Cs2ZnP2Se6 (P-1), substitutional Cl on the Se site (site 1 of 6), 1 in 24
functional: DFT-r2SCAN
total magnetic moment per cell: 1.002 Bohr magnetons
highest spin magnetic moment among all atomic sites: 0.200 Bohr magnetons

strontium dialuminate (SrAl4O7) (C2/c), substitutional Ag on the Sr site, 1 in 4
functional: r²SCAN+D3(BJ)-ATM
total magnetic moment per cell: 1 Bohr magnetons
highest spin magnetic moment among all atomic sites: 0.472 Bohr magnetons

rhombohedral LaGaO3 (R-3c), Eu substituting for La, 1 in 8
functional: DFT-PBEsol
total magnetic moment per cell: 6 Bohr magnetons
highest spin magnetic moment among all atomic sites: 6.116 Bohr magnetons

Sc5NCl8 (C2/m), neutral missing Sc atom (12-fold site), 28-atom cell
functional: DFT-r2SCAN
remark: doubtful: the moment doesn't fit the electron count, so bands are partly filled on this k-mesh
total magnetic moment per cell: 1.703 Bohr magnetons
highest spin magnetic moment among all atomic sites: 0.348 Bohr magnetons

post-perovskite magnesium metagermanate, substitutional Fe on the Ge site, 8.33% Fe
functional: DFT-PBEsol
total magnetic moment per cell: 2 Bohr magnetons
highest spin magnetic moment among all atomic sites: 1.593 Bohr magnetons

Y3Sc2InN6 (P2/m), substitutional C on the N site (next to 2 Sc and 4 Y), 1 in 12
functional: r²SCAN+D3(BJ)-ATM
remark: doubtful: the k-mesh, or the interpolation on it, may be too coarse
total magnetic moment per cell: 0.259 Bohr magnetons
highest spin magnetic moment among all atomic sites: 0.135 Bohr magnetons

Li4BaAs2 (R-3m), substitutional Si on the As site, 1 in 14
functional: DSH
remark: doubtful
total magnetic moment per cell: 0.250 Bohr magnetons
highest spin magnetic moment among all atomic sites: 0.043 Bohr magnetons

β-lithium iron phosphate, neutral antisite P on the Li sublattice, 28-atom cell
functional: vdW-DF-C09
total magnetic moment per cell: 16 Bohr magnetons
highest spin magnetic moment among all atomic sites: 3.604 Bohr magnetons

RaB2PbO6 (R-3), substitutional Zn on the B site, 1 in 8
functional: optPBE-vdW
total magnetic moment per cell: 1 Bohr magnetons
highest spin magnetic moment among all atomic sites: 0.168 Bohr magnetons

CsC2O2 (C2/m), neutral H interstitial, 40-atom cell
functional: DFT-PBEsol
total magnetic moment per cell: 1 Bohr magnetons
highest spin magnetic moment among all atomic sites: 0.179 Bohr magnetons

alpha-GeSe (Pnma), Fe substituting for Ge, 1 in 16
functional: rVV10
total magnetic moment per cell: 4 Bohr magnetons
highest spin magnetic moment among all atomic sites: 3.185 Bohr magnetons

CuSnBiSe3 (P21/m), neutral missing Sn atom, 24-atom cell
functional: DFT-PBEsol
remark: doubtful
total magnetic moment per cell: 0.156 Bohr magnetons
highest spin magnetic moment among all atomic sites: 0.019 Bohr magnetons

BaB2GeO6 (R-3), substitutional N on the O site, 1 in 24
functional: DFT-PBEsol
total magnetic moment per cell: 1 Bohr magnetons
highest spin magnetic moment among all atomic sites: 0.464 Bohr magnetons

AuAgF5 (C2/c), substitutional Zn on the Ag site, 1 in 4
functional: r²SCAN+D3(BJ)
total magnetic moment per cell: 1 Bohr magnetons
highest spin magnetic moment among all atomic sites: 0.524 Bohr magnetons

KNa2PO3S (Cm), neutral missing K atom, 32-atom cell
functional: DFT-r2SCAN
total magnetic moment per cell: 1 Bohr magnetons
highest spin magnetic moment among all atomic sites: 0.144 Bohr magnetons

zinc blende beryllium oxide, substitutional N on the O site, 1 in 27
functional: DFT-PBEsol
total magnetic moment per cell: 1 Bohr magnetons
highest spin magnetic moment among all atomic sites: 0.444 Bohr magnetons

BaRhO6I (P312), neutral H interstitial, 27-atom cell
functional: TM
total magnetic moment per cell: 1 Bohr magnetons
highest spin magnetic moment among all atomic sites: 0.130 Bohr magnetons

SrPb3Ti4O12 (Amm2), substitutional Sb on the Pb site (site 1 of 3), 1 in 6
functional: r²SCAN+rVV10
remark: doubtful: the moment doesn't fit the electron count, so bands are partly filled on this k-mesh
total magnetic moment per cell: 0.778 Bohr magnetons
highest spin magnetic moment among all atomic sites: 0.148 Bohr magnetons

monoclinic LaTaO4 (P21/c), Sn substituting for Ta, 25% Sn
functional: N12
total magnetic moment per cell: 0.999 Bohr magnetons
highest spin magnetic moment among all atomic sites: 0.160 Bohr magnetons

nickel tantalate (NiTa2O6) (P42/mnm), substitutional Cd on the Ta site, 1 in 8
functional: DFT-r2SCAN
total magnetic moment per cell: 5 Bohr magnetons
highest spin magnetic moment among all atomic sites: 1.512 Bohr magnetons

KHS (Cmcm), Sb substituting for S, 1 in 8
functional: DFT-r2SCAN
total magnetic moment per cell: 1 Bohr magnetons
highest spin magnetic moment among all atomic sites: 0.334 Bohr magnetons

RbGaF3 (P1), neutral Cu interstitial, 30-atom cell
functional: HLE16
total magnetic moment per cell: 0.996 Bohr magnetons
highest spin magnetic moment among all atomic sites: 0.265 Bohr magnetons

Na3MgHP2O8 (P-1), Ge substituting for P, 1 in 6
functional: r²SCAN+rVV10
total magnetic moment per cell: 1 Bohr magnetons
highest spin magnetic moment among all atomic sites: 0.561 Bohr magnetons

K2FeO6I (Fm-3m), neutral O vacancy, 40-atom cell
functional: r²SCAN+rVV10
remark: not the ground state
total magnetic moment per cell: 20 Bohr magnetons
highest spin magnetic moment among all atomic sites: 4.024 Bohr magnetons

FeRh2Co (I-4m2), neutral Co vacancy, 32-atom cell
functional: HSE12s
remark: doubtful
total magnetic moment per cell: 56.26 Bohr magnetons

SrCaNI (P-6m2), neutral missing I atom (next to 6 Sr), 32-atom cell
functional: vdW-DF-cx
remark: doubtful: a missing or small moment may come from starting with too little spin, or none
total magnetic moment per cell: 0.000 Bohr magnetons
highest spin magnetic moment among all atomic sites: 0.000 Bohr magnetons

K2NaFeO3 (Cmme), N substituting for O (next to 1 Fe), 1 in 12
functional: AM05
total magnetic moment per cell: 1 Bohr magnetons
highest spin magnetic moment among all atomic sites: 3.537 Bohr magnetons

ZrNCl, C substituting for N in a sheet, 1 in 8
functional: DFT-HSE06
remark: doubtful
total magnetic moment per cell: 0.500 Bohr magnetons
highest spin magnetic moment among all atomic sites: 0.258 Bohr magnetons

orthorhombic copper germanate, substitutional Ga on the Cu site, 1 in 6
functional: DFT-r2SCAN
remark: not the ground state
total magnetic moment per cell: 4.002 Bohr magnetons
highest spin magnetic moment among all atomic sites: 0.637 Bohr magnetons

Sr2ZrPbO6 (P21/c), Bi substituting for Zr, 1 in 4
functional: DFT-r2SCAN
total magnetic moment per cell: 0.999 Bohr magnetons
highest spin magnetic moment among all atomic sites: 0.132 Bohr magnetons

Ag2GeS3 (Cmc21), substitutional Re on the Ge site, 16.7% Re
functional: DFT-r2SCAN
total magnetic moment per cell: 1 Bohr magnetons
highest spin magnetic moment among all atomic sites: 0.503 Bohr magnetons

NaLaNiWO6 (P21/m), Pb substituting for Na, 1 in 4
functional: DFT-PBEsol
total magnetic moment per cell: 7 Bohr magnetons
highest spin magnetic moment among all atomic sites: 1.447 Bohr magnetons